Relaxed structures from a DFT study of SiH2I adsorbed on Si-terminated CoSi2(111) precovered with 1.3 iPr-amd per nm²

They can include metastable forms and reference structures, such as a clean host or a free molecule. Learned potentials proposed many of the starting structures, and made any amorphous part.

A slab (C16Co48H36IN4Si97), relaxed in rev-vdW-DF2 with the first 72 atoms held:
202
Lattice="13.1029 0 0 -6.5515 11.3475 0 0 0 27.5" pbc="T T F"
Si 4.368 0 6
Si 10.919 0 6
Si 1.092 1.891 6
Si 7.643 1.891 6
Si -2.184 3.783 6
Si 4.368 3.783 6
Si 1.092 5.674 6
Si 7.643 5.674 6
Si -2.184 7.565 6
Si 4.368 7.565 6
Si -5.46 9.456 6
Si 1.092 9.456 6
Co 2.184 0 6.772
Co 8.735 0 6.772
Co -1.092 1.891 6.772
Co 5.46 1.891 6.772
Co 2.184 3.783 6.772
Co 8.735 3.783 6.772
Co -1.092 5.674 6.772
Co 5.459 5.674 6.772
Co -4.368 7.565 6.772
Co 2.184 7.565 6.772
Co -1.092 9.456 6.772
Co 5.459 9.456 6.772
Si 0 0 7.544
Si 6.551 0 7.544
Si 3.276 1.891 7.544
Si 9.827 1.891 7.544
Si 0 3.783 7.544
Si 6.551 3.783 7.544
Si -3.276 5.674 7.544
Si 3.276 5.674 7.544
Si 0 7.565 7.544
Si 6.551 7.565 7.544
Si -3.276 9.456 7.544
Si 3.276 9.456 7.544
Si 2.184 0 9.088
Si 8.735 0 9.088
Si -1.092 1.891 9.088
Si 5.46 1.891 9.088
Si 2.184 3.783 9.088
Si 8.735 3.783 9.088
Si -1.092 5.674 9.088
Si 5.459 5.674 9.088
Si -4.368 7.565 9.088
Si 2.184 7.565 9.088
Si -1.092 9.456 9.088
Si 5.459 9.456 9.088
Co 0 0 9.861
Co 6.551 0 9.861
Co 3.276 1.891 9.861
Co 9.827 1.891 9.861
Co 0 3.783 9.861
Co 6.551 3.783 9.861
Co -3.276 5.674 9.861
Co 3.276 5.674 9.861
Co 0 7.565 9.861
Co 6.551 7.565 9.861
Co -3.276 9.456 9.861
Co 3.276 9.456 9.861
Si 4.368 0 10.633
Si 10.919 0 10.633
Si 1.092 1.891 10.633
Si 7.643 1.891 10.633
Si -2.184 3.783 10.633
Si 4.368 3.783 10.633
Si 1.092 5.674 10.633
Si 7.643 5.674 10.633
Si -2.184 7.565 10.633
Si 4.368 7.565 10.633
Si -5.46 9.456 10.633
Si 1.092 9.456 10.633
Si 13.101 0 12.191
Si 3.28 1.902 12.178
Si 9.825 1.878 12.177
Si 0.008 3.794 12.176
Si 6.56 3.783 12.192
Si -3.28 5.681 12.182
Si 3.281 5.681 12.176
Si -0.001 7.572 12.189
Si 6.561 7.57 12.181
Si -3.283 9.45 12.177
Si 3.273 9.464 12.18
Si 0.007 11.345 12.182
Co 1.101 1.913 12.941
Co 4.366 3.796 12.946
Co 10.917 3.778 12.909
Co 1.107 5.68 12.943
Co -2.197 7.567 12.947
Co 4.374 7.575 12.917
Co -2.186 11.345 12.912
Co 7.653 1.875 12.953
Co 7.651 5.685 12.952
Co -5.455 9.447 12.968
Co 1.095 9.465 12.952
Co 4.353 11.34 12.972
Si 2.18 0.004 13.677
Si 5.459 1.897 13.683
Si 12.011 1.887 13.674
Si 8.738 3.775 13.698
Si -1.087 5.677 13.678
Si 5.469 5.686 13.713
Si 2.192 7.579 13.717
Si -1.101 9.458 13.71
Si 5.464 9.458 13.727
Si 2.192 3.797 13.754
Si -4.365 7.565 13.78
Si 2.179 11.34 13.786
Si 4.354 0.011 15.196
Si 1.111 1.938 15.246
Si -2.172 3.773 15.188
Si 1.136 5.692 15.248
Si 4.374 7.568 15.187
Si 7.651 1.867 15.266
Si 4.361 3.827 15.257
Si 7.652 5.676 15.258
Si -2.197 7.571 15.258
Si -5.44 9.434 15.286
Si 1.081 9.45 15.254
Si 4.336 11.334 15.29
Co 2.19 0.032 15.959
Co -1.088 1.905 15.956
Co 5.442 1.927 15.976
Co 8.752 3.755 16.004
Co -1.052 5.676 15.968
Co 5.487 5.704 16.031
Co 2.208 7.601 16.038
Co 5.473 9.448 16.049
Co -1.122 9.461 16.025
Co 2.21 3.826 16.18
Co -4.342 7.539 16.165
Co 2.132 11.317 16.175
Si 0.004 0.019 16.611
Si 6.43 0.036 16.6
Si -0.051 3.782 16.638
Si -3.193 5.588 16.562
Si 3.298 1.872 16.652
Si 9.826 1.883 16.712
Si 6.562 3.784 16.66
Si 3.336 5.761 16.696
Si -0.003 7.569 16.654
Si -3.272 9.484 16.743
Si 6.487 7.58 16.777
Si 3.357 9.415 16.769
N 7.883 7.616 18.048
N 2.63 10.592 18.089
H 0.847 9.553 18.17
H 8.064 5.561 18.252
Si 1.996 3.947 18.445
N 10.076 1.378 18.514
N -3.959 9.539 18.516
H 10.541 3.358 18.724
C -5.005 8.806 18.797
H -2.61 11.057 18.796
C 9.963 0.123 18.874
C 1.535 9.942 18.938
H 1.396 5.193 19.045
C 8.075 6.407 18.959
H -2.866 6.798 18.966
H 1.303 2.815 19.13
H 7.083 0.531 19.165
H 1.575 0.655 19.18
H 2.654 8.082 19.268
C 10.463 2.503 19.421
C -3.366 10.56 19.432
H -0.532 1.958 19.52
H 5.966 6.229 19.503
C -3.666 6.471 19.649
H 6.786 10.205 19.689
H 8.361 2.948 19.799
H 6.213 8.528 19.761
C 1.937 8.732 19.791
C 7.095 9.167 19.849
C 0.779 10.983 19.758
I 4.115 3.798 19.946
C 2.259 0.302 19.964
H 9.705 5.474 20.022
C 6.959 6.134 19.963
H 1.032 8.124 19.954
H 4.173 9.834 20.011
H -0.163 10.541 20.102
C 4.079 10.919 20.099
H 11.63 0.003 20.203
C -1.305 2.409 20.156
H -1.928 9.095 20.181
H 2.881 1.157 20.264
H 7.052 5.088 20.29
C 9.287 2.765 20.365
H -0.971 3.432 20.386
H -3.687 7.154 20.512
C -2.641 9.838 20.568
H 1.338 11.299 20.651
H 2.331 9.004 20.78
H -4.868 11.332 20.845
H 7.016 6.761 20.864
H 7.5 9.086 20.871
H 9.122 1.915 21.043
H 9.503 3.644 20.989
H 3.52 11.148 21.021
H 11.731 1.863 21.108
H -3.351 9.327 21.236
H -2.097 10.579 21.171

A slab (C16Co48H36IN4Si97), relaxed in rev-vdW-DF2 with the first 72 atoms held:
202
Lattice="13.1029 0 0 -6.5515 11.3475 0 0 0 27.5" pbc="T T F"
Si 4.368 0 6
Si 10.919 0 6
Si 1.092 1.891 6
Si 7.643 1.891 6
Si -2.184 3.783 6
Si 4.368 3.783 6
Si 1.092 5.674 6
Si 7.643 5.674 6
Si -2.184 7.565 6
Si 4.368 7.565 6
Si -5.46 9.456 6
Si 1.092 9.456 6
Co 2.184 0 6.772
Co 8.735 0 6.772
Co -1.092 1.891 6.772
Co 5.46 1.891 6.772
Co 2.184 3.783 6.772
Co 8.735 3.783 6.772
Co -1.092 5.674 6.772
Co 5.459 5.674 6.772
Co -4.368 7.565 6.772
Co 2.184 7.565 6.772
Co -1.092 9.456 6.772
Co 5.459 9.456 6.772
Si 0 0 7.544
Si 6.551 0 7.544
Si 3.276 1.891 7.544
Si 9.827 1.891 7.544
Si 0 3.783 7.544
Si 6.551 3.783 7.544
Si -3.276 5.674 7.544
Si 3.276 5.674 7.544
Si 0 7.565 7.544
Si 6.551 7.565 7.544
Si -3.276 9.456 7.544
Si 3.276 9.456 7.544
Si 2.184 0 9.088
Si 8.735 0 9.088
Si -1.092 1.891 9.088
Si 5.46 1.891 9.088
Si 2.184 3.783 9.088
Si 8.735 3.783 9.088
Si -1.092 5.674 9.088
Si 5.459 5.674 9.088
Si -4.368 7.565 9.088
Si 2.184 7.565 9.088
Si -1.092 9.456 9.088
Si 5.459 9.456 9.088
Co 0 0 9.861
Co 6.551 0 9.861
Co 3.276 1.891 9.861
Co 9.827 1.891 9.861
Co 0 3.783 9.861
Co 6.551 3.783 9.861
Co -3.276 5.674 9.861
Co 3.276 5.674 9.861
Co 0 7.565 9.861
Co 6.551 7.565 9.861
Co -3.276 9.456 9.861
Co 3.276 9.456 9.861
Si 4.368 0 10.633
Si 10.919 0 10.633
Si 1.092 1.891 10.633
Si 7.643 1.891 10.633
Si -2.184 3.783 10.633
Si 4.368 3.783 10.633
Si 1.092 5.674 10.633
Si 7.643 5.674 10.633
Si -2.184 7.565 10.633
Si 4.368 7.565 10.633
Si -5.46 9.456 10.633
Si 1.092 9.456 10.633
Si 3.276 1.899 12.181
Si 9.823 1.885 12.174
Si 0.016 3.783 12.18
Si 6.541 3.79 12.19
Si -3.284 5.688 12.18
Si 3.28 5.67 12.181
Si 0.003 7.571 12.191
Si 6.558 7.569 12.181
Si -3.282 9.458 12.181
Si 3.272 9.452 12.18
Si -6.54 11.342 12.19
Si -0.002 11.343 12.18
Co 4.36 0.004 12.921
Co 7.643 1.88 12.936
Co -2.183 3.784 12.892
Co 1.106 5.67 12.948
Co -2.194 7.575 12.948
Co 4.375 7.56 12.921
Co 4.358 11.342 12.936
Co 1.109 1.9 12.951
Co 4.353 3.79 12.975
Co 7.642 5.693 12.951
Co -5.446 9.447 12.975
Co 1.097 9.466 12.954
Si 2.189 0.007 13.735
Si -1.085 1.887 13.664
Si 5.455 1.897 13.696
Si 8.728 3.787 13.664
Si -1.09 5.677 13.671
Si 5.463 5.682 13.735
Si 2.191 7.567 13.714
Si -1.094 9.463 13.714
Si 5.466 9.455 13.696
Si 2.182 3.782 13.786
Si -4.367 7.563 13.786
Si 2.183 11.346 13.755
Si 10.909 3.766 15.149
Si 4.374 0.02 15.208
Si 7.635 1.855 15.24
Si 1.112 5.679 15.248
Si -2.189 7.585 15.248
Si 4.382 7.58 15.208
Si 4.34 11.323 15.24
Si 1.121 1.89 15.27
Si 4.334 3.793 15.297
Si 7.627 5.698 15.27
Si -5.434 9.433 15.297
Si 1.101 9.473 15.269
Co 5.459 1.886 15.984
Co 12 1.86 15.951
Co 8.713 3.758 15.951
Co -1.094 5.671 15.958
Co 2.195 7.558 16.03
Co -1.104 9.463 16.03
Co 5.455 9.453 15.984
Co 5.443 5.694 16.061
Co -4.343 11.344 16.06
Co 2.142 3.787 16.173
Co -4.343 7.532 16.173
Co 2.179 11.338 16.188
Si 0.007 -0.001 16.641
Si 9.866 1.959 16.611
Si -0.117 3.75 16.556
Si 6.546 3.789 16.641
Si 9.857 5.557 16.556
Si 0.002 7.569 16.624
Si 6.496 0.003 16.688
Si 3.306 9.41 16.688
Si 3.275 1.883 16.783
Si 3.317 5.744 16.77
Si 6.544 7.56 16.782
Si -3.236 9.528 16.77
N 2.608 4.546 18.049
N -3.92 8.316 18.049
H 0.76 5.471 18.186
H -2.195 7.18 18.188
Si 8.917 0.313 18.445
N 3.617 2.491 18.564
N 6.898 8.163 18.562
C 3.507 3.767 18.825
C 8.058 8.707 18.823
H 4.208 0.566 18.923
C 1.469 5.064 18.927
C -2.903 7.589 18.928
H 4.935 7.712 18.918
H 10.294 0.337 19.038
H 8.246 1.518 19.036
H 0.617 3.044 19.048
H 8.879 5.839 19.047
H 6.25 2.129 19.22
H 5.264 10.26 19.221
H 2.404 6.993 19.36
H -1.701 9.364 19.363
C 4.188 1.496 19.521
C 5.751 8.159 19.518
C 0.787 3.927 19.684
H 5.376 4.242 19.715
C -3.545 6.428 19.684
H -5.57 10.563 19.71
H 4.183 5.548 19.768
H -3.842 10.182 19.768
C 4.314 4.471 19.871
C 1.806 6.22 19.865
C -2.073 8.46 19.867
C -4.841 9.758 19.869
C 5.607 1.744 20.022
H -0.195 4.271 20.044
H -2.754 5.751 20.043
C 5.255 9.51 20.022
I 1.356 9.915 20.081
H 0.859 6.702 20.151
H -1.182 7.881 20.156
H 6.03 0.782 20.345
H 2.189 1.136 20.332
H 6.439 6.245 20.323
H 4.212 9.393 20.348
H 1.376 3.617 20.562
H 8.994 6.782 20.562
C 3.213 1.313 20.686
C 6.079 7.218 20.68
H 2.301 5.905 20.794
H -2.596 8.731 20.796
H 5.644 2.426 20.882
H 4.046 4.173 20.897
H -4.968 9.379 20.896
H 5.829 9.883 20.881
H 3.535 0.456 21.296
H 3.207 2.196 21.342
H 5.176 7.067 21.29
H 6.848 7.653 21.337

A slab (C16Co48H36IN4Si97), relaxed in rev-vdW-DF2 with the first 72 atoms held:
202
Lattice="13.1029 0 0 -6.5515 11.3475 0 0 0 27.5" pbc="T T F"
Si 4.368 0 6
Si 10.919 0 6
Si 1.092 1.891 6
Si 7.643 1.891 6
Si -2.184 3.783 6
Si 4.368 3.783 6
Si 1.092 5.674 6
Si 7.643 5.674 6
Si -2.184 7.565 6
Si 4.368 7.565 6
Si -5.46 9.456 6
Si 1.092 9.456 6
Co 2.184 0 6.772
Co 8.735 0 6.772
Co -1.092 1.891 6.772
Co 5.46 1.891 6.772
Co 2.184 3.783 6.772
Co 8.735 3.783 6.772
Co -1.092 5.674 6.772
Co 5.459 5.674 6.772
Co -4.368 7.565 6.772
Co 2.184 7.565 6.772
Co -1.092 9.456 6.772
Co 5.459 9.456 6.772
Si 0 0 7.544
Si 6.551 0 7.544
Si 3.276 1.891 7.544
Si 9.827 1.891 7.544
Si 0 3.783 7.544
Si 6.551 3.783 7.544
Si -3.276 5.674 7.544
Si 3.276 5.674 7.544
Si 0 7.565 7.544
Si 6.551 7.565 7.544
Si -3.276 9.456 7.544
Si 3.276 9.456 7.544
Si 2.184 0 9.088
Si 8.735 0 9.088
Si -1.092 1.891 9.088
Si 5.46 1.891 9.088
Si 2.184 3.783 9.088
Si 8.735 3.783 9.088
Si -1.092 5.674 9.088
Si 5.459 5.674 9.088
Si -4.368 7.565 9.088
Si 2.184 7.565 9.088
Si -1.092 9.456 9.088
Si 5.459 9.456 9.088
Co 0 0 9.861
Co 6.551 0 9.861
Co 3.276 1.891 9.861
Co 9.827 1.891 9.861
Co 0 3.783 9.861
Co 6.551 3.783 9.861
Co -3.276 5.674 9.861
Co 3.276 5.674 9.861
Co 0 7.565 9.861
Co 6.551 7.565 9.861
Co -3.276 9.456 9.861
Co 3.276 9.456 9.861
Si 4.368 0 10.633
Si 10.919 0 10.633
Si 1.092 1.891 10.633
Si 7.643 1.891 10.633
Si -2.184 3.783 10.633
Si 4.368 3.783 10.633
Si 1.092 5.674 10.633
Si 7.643 5.674 10.633
Si -2.184 7.565 10.633
Si 4.368 7.565 10.633
Si -5.46 9.456 10.633
Si 1.092 9.456 10.633
Si 0.006 0.006 12.177
Si 3.283 1.888 12.192
Si 9.831 1.895 12.178
Si 0.007 3.776 12.174
Si 6.548 3.791 12.182
Si 3.293 5.677 12.176
Si 9.815 5.687 12.191
Si -0.01 7.579 12.182
Si 6.555 7.569 12.177
Si -3.272 9.461 12.181
Si 3.279 9.461 12.191
Si -0.01 11.343 12.178
Co 10.929 0.02 12.944
Co 1.089 1.889 12.95
Co 7.641 1.887 12.909
Co -2.174 3.783 12.932
Co 1.102 5.675 12.9
Co -5.452 9.459 12.923
Co 4.375 3.794 12.959
Co 7.621 5.685 12.957
Co -2.193 7.583 12.959
Co 4.385 7.557 12.964
Co 1.077 9.464 12.952
Co -2.179 11.331 12.971
Si 2.189 0.002 13.723
Si 8.736 0.001 13.7
Si 5.462 1.884 13.693
Si 2.189 3.782 13.698
Si 8.733 3.786 13.672
Si -1.093 5.683 13.668
Si 2.188 7.569 13.667
Si 8.72 7.572 13.744
Si 5.464 9.466 13.683
Si -1.084 1.903 13.753
Si 5.459 5.671 13.792
Si -1.091 9.452 13.787
Si 10.934 0.048 15.249
Si 7.65 1.889 15.194
Si -2.171 3.791 15.235
Si 1.076 5.674 15.159
Si 7.624 9.468 15.21
Si 1.08 1.894 15.259
Si 4.37 3.779 15.265
Si 7.604 5.706 15.276
Si -2.24 7.592 15.266
Si 4.417 7.555 15.275
Si 1.067 9.475 15.27
Si -2.167 11.311 15.293
Co 2.189 0.001 16.04
Co 8.739 0.021 16.01
Co 5.482 1.866 15.984
Co 2.18 3.794 16.01
Co 8.747 3.799 15.955
Co -1.109 5.694 15.956
Co 2.218 7.566 15.954
Co 5.469 9.498 15.966
Co 8.686 7.598 16.085
Co -1.091 1.941 16.187
Co 5.457 5.653 16.202
Co -1.089 9.418 16.176
Si 3.29 1.895 16.642
Si 9.773 1.918 16.635
Si 6.611 3.723 16.59
Si 0.088 7.493 16.561
Si 3.275 9.471 16.588
Si 0.034 3.879 16.659
Si 3.176 5.69 16.673
Si 9.805 5.676 16.65
Si -6.527 11.335 16.676
Si 6.516 7.594 16.822
Si -3.361 9.48 16.777
Si 0.055 11.334 16.789
N 4.417 5.748 18.053
N -1.977 9.451 18.068
H -1.965 7.373 18.159
H 4.619 3.703 18.349
Si -1.038 1.963 18.459
H 8.006 1.903 18.629
N 5.665 7.67 18.563
N -0.445 11.139 18.637
C 4.579 6.969 18.77
C -1.938 8.172 18.919
H 7.039 9.133 18.942
C -1.595 10.55 18.876
C 4.434 4.561 19.018
H 6.395 2.472 19.103
H 2.245 4.389 19.095
H 0.24 8.271 19.103
H 4.709 10.213 19.057
H 11.155 1.021 19.186
H 0.293 1.858 19.163
H -4.075 8.177 19.241
H 2.16 10.873 19.181
C 7.255 1.882 19.432
H 6.553 4.842 19.5
H 3.21 8.427 19.515
C 6.201 8.691 19.513
H 2.595 6.769 19.555
C 3.485 7.384 19.715
C -0.644 8.03 19.713
H -3.548 10.734 19.714
C 6.84 0.462 19.753
I -1.922 4.039 19.797
C 3.119 4.279 19.755
C -3.158 7.968 19.807
C 5.286 9.843 19.914
C 5.586 4.697 20.008
H -0.555 6.984 20.043
C -2.518 11.012 19.97
H 4.084 0.761 20.06
H 3.132 3.227 20.084
H -3.189 6.907 20.103
C 1.522 10.955 20.075
H 7.707 2.349 20.32
H 5.918 10.673 20.264
H 1.248 9.948 20.414
H 7.405 7.139 20.488
H 6.175 0.468 20.629
H 5.648 3.789 20.623
H -0.642 8.671 20.61
H 2.987 4.901 20.652
H 5.42 5.536 20.697
H -3.137 8.57 20.726
H 4.601 9.582 20.733
H 3.789 7.307 20.773
C 6.762 7.988 20.752
H 8.655 0.105 20.867
H -2.275 10.577 20.953
H 7.356 8.709 21.333
H 5.952 7.629 21.404

A slab (C16Co48H36IN4Si97), relaxed in rev-vdW-DF2 with the first 72 atoms held:
202
Lattice="13.1029 0 0 -6.5515 11.3475 0 0 0 27.5" pbc="T T F"
Si 4.368 0 6
Si 10.919 0 6
Si 1.092 1.891 6
Si 7.643 1.891 6
Si -2.184 3.783 6
Si 4.368 3.783 6
Si 1.092 5.674 6
Si 7.643 5.674 6
Si -2.184 7.565 6
Si 4.368 7.565 6
Si -5.46 9.456 6
Si 1.092 9.456 6
Co 2.184 0 6.772
Co 8.735 0 6.772
Co -1.092 1.891 6.772
Co 5.46 1.891 6.772
Co 2.184 3.783 6.772
Co 8.735 3.783 6.772
Co -1.092 5.674 6.772
Co 5.459 5.674 6.772
Co -4.368 7.565 6.772
Co 2.184 7.565 6.772
Co -1.092 9.456 6.772
Co 5.459 9.456 6.772
Si 0 0 7.544
Si 6.551 0 7.544
Si 3.276 1.891 7.544
Si 9.827 1.891 7.544
Si 0 3.783 7.544
Si 6.551 3.783 7.544
Si -3.276 5.674 7.544
Si 3.276 5.674 7.544
Si 0 7.565 7.544
Si 6.551 7.565 7.544
Si -3.276 9.456 7.544
Si 3.276 9.456 7.544
Si 2.184 0 9.088
Si 8.735 0 9.088
Si -1.092 1.891 9.088
Si 5.46 1.891 9.088
Si 2.184 3.783 9.088
Si 8.735 3.783 9.088
Si -1.092 5.674 9.088
Si 5.459 5.674 9.088
Si -4.368 7.565 9.088
Si 2.184 7.565 9.088
Si -1.092 9.456 9.088
Si 5.459 9.456 9.088
Co 0 0 9.861
Co 6.551 0 9.861
Co 3.276 1.891 9.861
Co 9.827 1.891 9.861
Co 0 3.783 9.861
Co 6.551 3.783 9.861
Co -3.276 5.674 9.861
Co 3.276 5.674 9.861
Co 0 7.565 9.861
Co 6.551 7.565 9.861
Co -3.276 9.456 9.861
Co 3.276 9.456 9.861
Si 4.368 0 10.633
Si 10.919 0 10.633
Si 1.092 1.891 10.633
Si 7.643 1.891 10.633
Si -2.184 3.783 10.633
Si 4.368 3.783 10.633
Si 1.092 5.674 10.633
Si 7.643 5.674 10.633
Si -2.184 7.565 10.633
Si 4.368 7.565 10.633
Si -5.46 9.456 10.633
Si 1.092 9.456 10.633
Si 0 0.009 12.181
Si 6.564 0.013 12.183
Si 3.282 1.877 12.181
Si 9.823 1.905 12.18
Si -0.019 3.783 12.182
Si 6.54 3.785 12.185
Si -3.27 5.686 12.182
Si 3.272 5.67 12.178
Si 0.009 7.556 12.184
Si 6.56 7.553 12.179
Si -3.269 9.453 12.181
Si 3.26 9.463 12.183
Co 10.909 0.012 12.928
Co 1.1 1.904 12.937
Co 4.349 3.776 12.939
Co 1.091 5.656 12.946
Co -2.168 7.578 12.949
Co 4.373 7.567 12.915
Co 7.644 9.45 12.914
Co -2.167 11.329 12.945
Co 7.651 1.914 12.953
Co 10.9 3.801 12.97
Co 7.649 5.66 12.95
Co 1.075 9.467 12.964
Si 8.736 0.015 13.725
Si 5.46 1.888 13.703
Si 12.004 1.899 13.684
Si -1.083 5.686 13.737
Si 5.454 5.668 13.699
Si -4.359 7.561 13.699
Si 2.183 7.564 13.671
Si 5.455 9.463 13.686
Si -4.368 11.341 13.685
Si 2.177 3.779 13.752
Si 8.733 3.793 13.785
Si -1.081 9.453 13.783
Si 1.098 1.887 15.235
Si 4.339 3.771 15.235
Si 4.387 7.564 15.21
Si 7.627 9.427 15.204
Si -2.166 11.309 15.235
Si 4.362 11.341 15.238
Si 7.679 1.935 15.256
Si 10.882 3.799 15.277
Si 1.115 5.651 15.262
Si 7.641 5.666 15.254
Si -2.14 7.596 15.252
Si 1.076 9.458 15.283
Co 2.209 7.55 15.938
Co 8.728 0.015 16.04
Co -1.089 1.885 15.966
Co 5.457 1.852 16.007
Co 5.452 5.66 16.004
Co 8.746 7.517 16.002
Co 5.465 9.447 15.997
Co -4.375 11.335 15.979
Co -1.065 5.697 16.058
Co 2.197 3.76 16.193
Co 8.71 3.797 16.186
Co -1.107 9.443 16.185
Si 3.303 1.823 16.623
Si 6.452 3.744 16.615
Si -0.052 3.779 16.62
Si -3.377 9.42 16.587
Si 3.286 9.462 16.622
Si 6.554 11.33 16.632
Si 6.601 0.065 16.744
Si -3.195 5.729 16.749
Si 3.302 5.715 16.67
Si 6.544 7.568 16.674
Si 9.829 1.878 16.764
Si 0.059 7.568 16.794
N -0.609 10.222 18.043
N 9.25 4.557 18.064
H -2.498 11.051 18.242
H 7.394 5.473 18.264
Si 1.966 3.537 18.443
N 0.571 8.25 18.535
N 10.181 2.455 18.556
C 10.135 3.736 18.822
H 1.45 6.427 18.821
C 0.379 9.516 18.786
H 10.506 0.473 18.918
H -0.321 1.613 18.963
H 1.671 2.161 18.971
C 8.165 5.138 18.978
H 3.32 8.196 19.011
C -1.742 10.686 18.957
H -2.45 8.628 19.072
H 0.964 4.405 19.165
H -3.969 7.083 19.187
H 7.27 3.171 19.293
H 5.636 1.321 19.367
C 1.345 7.337 19.434
C 10.687 1.4 19.495
H 2.234 10.164 19.595
H 7.484 0.008 19.691
H -2.143 5.472 19.737
C -2.319 9.503 19.726
C 12.169 1.424 19.85
H -1.081 4.054 19.765
C 8.561 6.37 19.795
C 2.758 7.755 19.847
C 1.164 10.295 19.794
C 5.101 0.513 19.887
C 7.571 4.06 19.871
C -2.122 4.388 19.872
I 3.87 4.061 20.101
H 3.289 6.842 20.149
H 7.632 6.88 20.096
H -3.305 9.775 20.133
H 12.446 0.432 20.239
H 4.133 0.934 20.2
H -0.522 6.685 20.346
H 6.673 4.459 20.358
H 8.758 1.416 20.536
H -0.687 2.166 20.623
H -1.671 9.214 20.57
H 8.273 3.753 20.661
H 9.116 6.125 20.712
C 0.489 6.985 20.65
H 2.769 8.443 20.703
H 5.642 0.23 20.801
C 9.828 1.357 20.762
H 0.963 9.98 20.831
H 10.648 4.152 20.896
H 0.959 6.145 21.184
H 10.025 0.413 21.291
H 0.408 7.831 21.35
H 10.084 2.175 21.451
